Calculated properties

Formula & Symmetry & Functional & Formation energy per atom [eV/atom] \\
\hline
Ta2Mo3C2N3 & P-6m2 & HSE06 & -0.51 \\
InAl4NAs4 & Imm2 & PBEsol & -0.37 \\